With r2SCAN+rVV10, we obtain for one O2 molecule interacting with a free-standing graphene sheet with a ring hexavacancy whose 6 edge atoms are each bonded to one H atom (at the bottom of the physisorption potential well) an oxygen-oxygen bond length in the molecule of 1.226 Å, a greatest distance by which a membrane atom is displaced of 0.14 Å and a net magnetic moment of 2 Bohr magnetons.